According to r2SCAN+U, F6HgNi (#148) has a theoretical density of 6.16 g/cm^3 and an energy relative to the most stable decomposition products of -39 meV/atom.
At the r2SCAN level, zincospiroffite (O8Te3Zn2) shows a theoretical density of 5.54 g/cm^3, an energy relative to the most stable decomposition products of -15 meV/atom and a cohesion energy of 3.78 eV atom⁻¹.
At the r2SCAN level, ordered Cd0.5Zn1.5AuGaS4 (#1) shows a theoretical density of 5.37 g/cm^3, an energy relative to the most stable decomposition products of 67 meV/atom and a cohesion energy of 3.29 eV atom⁻¹.
At the r2SCAN level, Ca3Ga2Sn2 (#71) shows a theoretical density of 4.32 g/cm^3, an energy relative to the most stable decomposition products of 10 meV/atom, a cohesion energy of 3.31 eV atom⁻¹ and a DOS at EF of 0.25 per eV per atom.
According to r2SCAN+rVV10, AuBi2 (#205) has a theoretical density of 12.25 g/cm^3, an energy relative to the most stable decomposition products of -1 meV/atom, a cohesion energy of 2.97 eV atom⁻¹ and a DOS at EF of 0.47 per eV per atom.
Measurements on YAgTe2 (P-421m) find a density of 6.45 g/cm³ (tetragonal, AgGdTe2 type, X-ray). According to r2SCAN+rVV10, YAgTe2 (P-421m) has a theoretical density of 6.40 g/cm^3, an energy relative to the most stable decomposition products of 2 meV/atom and a cohesion energy of 4.21 eV atom⁻¹.
At the r2SCAN level, AgO8Ta3 (#14) shows a theoretical density of 8.64 g/cm^3, an energy relative to the most stable decomposition products of 14 meV/atom and a cohesion energy of 6.85 eV atom⁻¹.
At the rev-vdW-DF2 level, CaGaGe (#194) shows a theoretical density of 4.57 g/cm^3, an energy relative to the most stable decomposition products of -28 meV/atom and a DOS at EF of 0.22 per eV per atom.
According to r2SCAN+D4, Al2Zn (#164) has a theoretical density of 4.31 g/cm^3, an energy relative to the most stable decomposition products of 25 meV/atom and a DOS at EF of 0.33 per eV per atom.
At the r2SCAN+rVV10 level, Y5AsSe4 (Immm) shows a theoretical density of 5.83 g/cm^3, an energy relative to the most stable decomposition products of 6 meV/atom, a cohesion energy of 5.58 eV atom⁻¹ and a DOS at EF of 0.45 per eV per atom.
According to r2SCAN, La3SbSe2 (C2/m) has a theoretical density of 6.28 g/cm^3, an energy relative to the most stable decomposition products of 5 meV/atom, a cohesion energy of 5.25 eV atom⁻¹ and a DOS at EF of 0.47 per eV per atom.
At the revTPSS level, CaGaPd2 (#194) shows a theoretical density of 7.07 g/cm^3 and a DOS at EF of 0.41 per eV per atom.
At the r2SCAN+rVV10 level, ordered Mg0.5Zn0.5Te0.5Se0.5 (#160) shows a theoretical density of 4.50 g/cm^3, an energy relative to the most stable decomposition products of 38 meV/atom and a cohesion energy of 3.14 eV atom⁻¹.
According to r2SCAN, DyFe2B2 (Fddd) has a theoretical density of 8.03 g/cm^3, an energy relative to the most stable decomposition products of 123 meV/atom and a DOS at EF of 0.29 per eV per atom.
According to r2SCAN, Ca3Cu6Zn2 (#229) has a theoretical density of 5.49 g/cm^3, an energy relative to the most stable decomposition products of 34 meV/atom, a cohesion energy of 3.10 eV atom⁻¹ and a DOS at EF of 0.47 per eV per atom.
According to PBEsol, HgInLu (#186) has a theoretical density of 11.71 g/cm^3, an energy relative to the most stable decomposition products of -16 meV/atom and a DOS at EF of 0.17 per eV per atom.
According to r2SCAN+rVV10, Sr2TaNb4O9 (P4/mmm) has a theoretical density of 7.04 g/cm^3, an energy relative to the most stable decomposition products of 2 meV/atom, a cohesion energy of 6.93 eV atom⁻¹ and a DOS at EF of 0.14 per eV per atom.
According to r2SCAN, As2K2Si (#72) has a theoretical density of 2.87 g/cm^3, an energy relative to the most stable decomposition products of -90 meV/atom and a cohesion energy of 3.01 eV atom⁻¹.
According to r2SCAN, CuAlSeS (I212121) has a theoretical density of 4.20 g/cm^3, an energy relative to the most stable decomposition products of 9 meV/atom and a cohesion energy of 4.10 eV atom⁻¹.
At the r2SCAN+rVV10 level, ZrCoP (Pnma) shows a theoretical density of 7.32 g/cm^3, an energy relative to the most stable decomposition products of -75 meV/atom, a cohesion energy of 6.01 eV atom⁻¹ and a DOS at EF of 0.14 per eV per atom.
At the r2SCAN+rVV10 level, BaMgTe2 (#62) shows a theoretical density of 4.77 g/cm^3, an energy relative to the most stable decomposition products of 28 meV/atom and a cohesion energy of 3.81 eV atom⁻¹.
According to r2SCAN, NbPt6Y (#123) has a theoretical density of 17.08 g/cm^3, an energy relative to the most stable decomposition products of 0 meV/atom, a cohesion energy of 6.45 eV atom⁻¹ and a DOS at EF of 0.17 per eV per atom.
At the r2SCAN level, SmNiSi3 (Cmmm) shows a theoretical density of 5.82 g/cm^3, an energy relative to the most stable decomposition products of -2 meV/atom and a DOS at EF of 0.24 per eV per atom.
According to r2SCAN+rVV10, BiZrO4 (P-1) has a theoretical density of 7.73 g/cm^3, an energy relative to the most stable decomposition products of 45 meV/atom and a cohesion energy of 5.76 eV atom⁻¹.
At the r2SCAN+rVV10 level, S5SbSe (#1) shows a theoretical density of 3.03 g/cm^3, an energy relative to the most stable decomposition products of 106 meV/atom and a cohesion energy of 2.99 eV atom⁻¹.
At the PBEsol level, BaHgSn (P63/mmc) shows a theoretical density of 7.76 g/cm^3, an energy relative to the most stable decomposition products of 17 meV/atom and a DOS at EF of 0.11 per eV per atom.
At the r2SCAN level, Cu3GeS4 (#121) shows a theoretical density of 4.53 g/cm^3, an energy relative to the most stable decomposition products of -17 meV/atom, a cohesion energy of 3.85 eV atom⁻¹ and a DOS at EF of 0.59 per eV per atom.
According to r2SCAN+rVV10, BaF4Zn (#36) has a theoretical density of 5.33 g/cm^3, an energy relative to the most stable decomposition products of 7 meV/atom and a cohesion energy of 4.69 eV atom⁻¹.
Measurements on O2Po (Fm-3m) find a density of 8.9 g/cm³. According to r2SCAN, O2Po (#225) has a theoretical density of 9.87 g/cm^3, an energy relative to the most stable decomposition products of 73 meV/atom and a cohesion energy of 3.63 eV atom⁻¹.
According to r2SCAN, Al8CaCu4 (#139) has a theoretical density of 4.33 g/cm^3, an energy relative to the most stable decomposition products of -2 meV/atom, a cohesion energy of 3.86 eV atom⁻¹ and a DOS at EF of 0.20 per eV per atom.
According to r2SCAN, MgO5Zr2 (#63) has a theoretical density of 4.42 g/cm^3, an energy relative to the most stable decomposition products of 54 meV/atom and a cohesion energy of 6.91 eV atom⁻¹.
At the r2SCAN level, Tl7Pb5 (Pmm2) shows a theoretical density of 11.13 g/cm^3, an energy relative to the most stable decomposition products of 9 meV/atom, a cohesion energy of 2.40 eV atom⁻¹ and a DOS at EF of 0.42 per eV per atom.